Within PBE, ordered Ga0.5Al1.5O3 (#148) is found to have a mean electron mass of 0.36 electron masses.
Within MACE-MPA-0 (machine-learned potential), Fe2CoNiB4 (Pm) (+3% biaxial strain in the (010) plane) is found to have an energy relative to the unstrained cell of 11.76 meV/atom and a mean in-plane stress, positive in tension of 7.863 GPa.